Formula & Space group & Method & Result \\
\hline
ZnSn$_{3}$O$_{7}$ & #2 & the study of doping limits (r2SCAN, against HSE06's band edges) & p-type Fermi-level pinning energy above the valence-band maximum 1.81 eV; n-type doping limit below the conduction band minimum -1.04 eV \\
MgAl$_{6}$SiP$_{8}$ & #6 & the study of doping limits (r2SCAN, against HSE06's band edges) & p-type Fermi-level pinning energy above the valence-band maximum 1.07 eV; n-type doping limit below the conduction band minimum 0.70 eV; minimum of the electron and hole doping limits 0.70 eV \\
ilmenite-type cadmium metastannate & - & the study of doping limits (r2SCAN, against HSE06's band edges) & p-type Fermi-level pinning energy above the valence-band maximum 1.81 eV; n-type doping limit below the conduction band minimum -1.47 eV \\
luzonite-type In3GaAs4 & P-43m & the study of doping limits (r2SCAN, against HSE06's band edges) & p-type Fermi-level pinning energy above the valence-band maximum -0.55 eV; n-type doping limit below the conduction band minimum -1.07 eV \\
MgO & Fm-3m & the study of doping limits (r2SCAN, against HSE06's band edges) & p-type Fermi-level pinning energy above the valence-band maximum 0.13 eV; n-type doping limit below the conduction band minimum 0.51 eV \\
Tl$_{2}$InAlP$_{4}$ & #82 & the study of doping limits (r2SCAN+rVV10, against HSE06's band edges) & p-type Fermi-level pinning energy above the valence-band maximum 0.17 eV; n-type doping limit below the conduction band minimum -0.33 eV \\
β-potassium bismuth sulfide & - & the study of doping limits (r2SCAN+rVV10, against HSE06's band edges) & p-type Fermi-level pinning energy above the valence-band maximum 0.60 eV; n-type doping limit below the conduction band minimum 0.12 eV \\
CdSiN$_{2}$ & #122 & the study of doping limits (r2SCAN, against HSE06's band edges) & p-type Fermi-level pinning energy above the valence-band maximum 0.32 eV; n-type doping limit below the conduction band minimum -0.04 eV; higher of the two doping limits, each measured into the gap from its band edge 0.32 eV \\
NaLiNb$_{2}$Te$_{4}$ & #164 & the study of doping limits (r2SCAN+rVV10, against HSE06's band edges) & p-type Fermi-level pinning energy above the valence-band maximum -1.69 eV; n-type doping limit below the conduction band minimum 1.12 eV \\
Sn$_{2}$Ge$_{3}$Si$_{14}$ & #20 & the study of doping limits (r2SCAN+rVV10, against HSE06's band edges) & p-type Fermi-level pinning energy above the valence-band maximum -0.22 eV; n-type doping limit below the conduction band minimum -0.29 eV \\
Cu2MgTiO4 & C2/c & the study of doping limits (r2SCAN, against HSE06's band edges) & p-type Fermi-level pinning energy above the valence-band maximum 0.23 eV; n-type doping limit below the conduction band minimum 1.28 eV \\
Cu4SnSiTe6 & P1 & the study of doping limits (r2SCAN+rVV10, against HSE06's band edges) & p-type Fermi-level pinning energy above the valence-band maximum -0.61 eV; n-type doping limit below the conduction band minimum 0.17 eV \\
CdZn$_{3}$S$_{4}$ & #215 & the study of doping limits (r2SCAN+rVV10, against HSE06's band edges) & p-type Fermi-level pinning energy above the valence-band maximum -0.21 eV; n-type doping limit below the conduction band minimum 0.00 eV \\
Rb$_{4}$YSc$_{3}$S$_{8}$ & #166 & the study of doping limits (r2SCAN, against HSE06's band edges) & p-type Fermi-level pinning energy above the valence-band maximum -0.04 eV; n-type doping limit below the conduction band minimum -0.45 eV \\
Ca$_{2}$TeSe & #166 & the study of doping limits (r2SCAN+rVV10, against HSE06's band edges) & p-type Fermi-level pinning energy above the valence-band maximum -0.62 eV; n-type doping limit below the conduction band minimum -1.15 eV; higher of the two doping limits, each measured into the gap from its band edge -0.62 eV \\
LiNbSeS & #186 & the study of doping limits (r2SCAN+rVV10, against HSE06's band edges) & p-type Fermi-level pinning energy above the valence-band maximum -1.30 eV; n-type doping limit below the conduction band minimum 0.76 eV \\
InAlP$_{2}$ & #26 & the study of doping limits (r2SCAN, against HSE06's band edges) & p-type Fermi-level pinning energy above the valence-band maximum -0.43 eV; n-type doping limit below the conduction band minimum -0.33 eV; higher of the two doping limits, each measured into the gap from its band edge -0.33 eV \\
chalcopyrite-type CuPN$_{2}$ & - & the study of doping limits (r2SCAN, against HSE06's band edges) & p-type Fermi-level pinning energy above the valence-band maximum -1.36 eV; n-type doping limit below the conduction band minimum 2.32 eV \\
BaIn$_{4}$O$_{7}$ & #63 & the study of doping limits (r2SCAN, against HSE06's band edges) & p-type Fermi-level pinning energy above the valence-band maximum 1.28 eV; n-type doping limit below the conduction band minimum -1.25 eV \\
Sr$_{2}$ZnO$_{3}$ & #71 & the study of doping limits (r2SCAN, against HSE06's band edges) & p-type Fermi-level pinning energy above the valence-band maximum 0.38 eV; n-type doping limit below the conduction band minimum 0.03 eV \\
thallium indium diselenide & #194 & the study of doping limits (r2SCAN+rVV10, against HSE06's band edges) & p-type Fermi-level pinning energy above the valence-band maximum -0.61 eV; n-type doping limit below the conduction band minimum -0.68 eV \\
CaMg$_{2}$Be$_{2}$Mo$_{2}$N$_{6}$ & #164 & the study of doping limits (r2SCAN, against HSE06's band edges) & p-type Fermi-level pinning energy above the valence-band maximum -1.60 eV; n-type doping limit below the conduction band minimum 0.46 eV \\
lutetium(III) sulfide & #62 & the study of doping limits (r2SCAN+rVV10, against HSE06's band edges) & p-type Fermi-level pinning energy above the valence-band maximum -0.03 eV; n-type doping limit below the conduction band minimum -0.99 eV \\
Ga$_{8}$SbAs$_{7}$ & #31 & the study of doping limits (r2SCAN, against HSE06's band edges) & p-type Fermi-level pinning energy above the valence-band maximum -1.39 eV; n-type doping limit below the conduction band minimum -0.20 eV \\
TlScTeO$_{6}$ & #150 & the study of doping limits (r2SCAN, against HSE06's band edges) & p-type Fermi-level pinning energy above the valence-band maximum 1.64 eV; n-type doping limit below the conduction band minimum -0.77 eV \\
Bi$_{4}$Au$_{2}$O$_{9}$ & #114 & the study of doping limits (r2SCAN, against HSE06's band edges) & p-type Fermi-level pinning energy above the valence-band maximum 0.98 eV; n-type doping limit below the conduction band minimum 0.98 eV \\
KBiNiO$_{3}$ & #11 & the study of doping limits (r2SCAN+rVV10, against HSE06's band edges) & p-type Fermi-level pinning energy above the valence-band maximum 0.47 eV; n-type doping limit below the conduction band minimum 0.66 eV \\
β-gallium(II) selenide & - & the study of doping limits (r2SCAN+rVV10, against HSE06's band edges) & p-type Fermi-level pinning energy above the valence-band maximum -0.91 eV \\
Cd$_{2}$TeS & #160 & the study of doping limits (r2SCAN, against HSE06's band edges) & p-type Fermi-level pinning energy above the valence-band maximum -0.44 eV; n-type doping limit below the conduction band minimum -0.87 eV \\
Ba$_{5}$Sn$_{4}$O$_{13}$ & #139 & the study of doping limits (r2SCAN, against HSE06's band edges) & p-type Fermi-level pinning energy above the valence-band maximum 0.82 eV; n-type doping limit below the conduction band minimum -1.19 eV \\
LiMg14InSeS15 & P4mm & the study of doping limits (r2SCAN, against HSE06's band edges) & p-type Fermi-level pinning energy above the valence-band maximum 1.12 eV; n-type doping limit below the conduction band minimum 1.12 eV; minimum of the electron and hole doping limits 1.12 eV \\
ilmenite-type potassium metaantimonate & - & the study of doping limits (r2SCAN, against HSE06's band edges) & p-type Fermi-level pinning energy above the valence-band maximum 1.32 eV; n-type doping limit below the conduction band minimum -0.19 eV \\